With r2SCAN+rVV10, we obtain for a top Si atom (originally bonded to 4 O) carrying 4 OCH3 (the surface has 4 H on its O atoms) on a-SiO₂ carrying 1.4 free OH nm⁻² (1.45 nm² supercell) (remark: a state may be metastable; another Si also takes a fifth neighbour, which the equation doesn't show; one patch of a glass that a learned potential made; the site is in a strained three-membered ring; the surface is metastable, as it has a lower form) an outward displacement of the Si atom of 1.52 Å.